Task: estimate the r2SCAN+rVV10 result for Pm-3n V3Si(110) on Pm-3m SrTiO3(110).
Answer: shortest interatomic distance across the interface 1.85 Å and interface dipole (ID) -0.0878 eV